Simulation summary

Calculations on a (010) slab of zirconium manganese phosphide (ZrMnP) (space group Pnma, No. 62) (slab thickness = 5.4 Å) with DFT-PBEsol yield a density of states within about 0.2 eV of the Fermi level of 0.791 states/eV per atom, a spin polarisation near the Fermi level of -16.04 % and a largest spin moment on one atom of 2.836 μB.

Calculations on a Ca dopant on a Sn site in Cu3Au-type Pt3Sn (substitution level 1/8) with OFR2 (remark: doubtful: it includes the strain energy of another functional's geometry) yield a substitution energy of -1.0 eV.

Calculations on Zr2Mo3Si4 (space group P21/c) with DFT-PBEsol yield a bulk modulus of 201 GPa.

With DFT (LDA), we obtain for a (100) slab of strontium sulfide (SrS3) (space group Aea2, No. 41) (slab thickness = 13.5 Å) an electron affinity of 3.6 eV.

Calculations on a (11-20)-oriented Cd2ZnS2Te surface (space group P3m1, No. 156) (slab thickness = 10.4 Å) with r²SCAN+D3(BJ) yield a surface energy of 0.3 J/m².

Calculations on intermetallic Cu7Ag (space group P-6m2, No. 187) with SevenNet-0 (machine-learned potential) yield a bulk modulus of 136 GPa.

Calculations on the (001) surface of Ir2Rh (space group Immm) (16.2 Å film) with HISS yield a density of states within about 0.2 eV of the Fermi level of 0.781 states/eV per atom.

Calculations on a (10-10) slab of strontium platinum gallium germanide (Sr3PtGa3Ge2) (space group P-62m, No. 189) (slab thickness = 6.2 Å) with DFT-HSE06 yield a work function of 3.1 eV.

Calculations on a (100) slab of silver cadmium gallium selenide (AgCd2GaSe4) (space group I-42m, No. 121) (slab thickness = 6.0 Å) with DFT (LDA) yield an electron affinity of 4.7 eV.

Calculations on the (11-20) surface of CsBr (space group P63/mmc) (12.4 Å film) with rMS-RPBEl yield an electron affinity of 0.9 eV.

With r²SCAN+rVV10, we obtain for the (11-20) surface of CsCrTe2 (space group R-3m) (8.3 Å film) (remark: doubtful: it includes the strain energy of another functional's geometry) a surface energy of 0.4 J/m².

With PBEsol+DMFT, we obtain for a (100) slab of calcium manganese iron germanide (CaMnFeGe2) (space group I-4m2, No. 119) (slab thickness = 3.9 Å) a largest lasting moment of a d shell in the paramagnet of 3.337 μB and a largest instantaneous moment of a d shell of 3.518 μB.

Calculations on TiPtS3Se (space group Cm, No. 8) with rVV10 yield a volume of 20 Å³ per atom.

Calculations on δ-SrSiO3 with DFT (LDA) (remark: doubtful: it includes the strain energy of another functional's geometry) yield a formation energy of -3.5 eV per atom. As measured, SrSiO3 (C2/c) has a formation enthalpy of -371.2 kcal/mol (single crystal, 298 K).

Calculations on intermetallic Sc2IrAg (space group Fm-3m, No. 225) with DFT-r2SCAN yield a volume of 18 Å³ per atom.

Calculations on BaPbNb2O6 (space group P4/mmm) with DFT (LDA) yield a calculated band gap of 0.0 eV.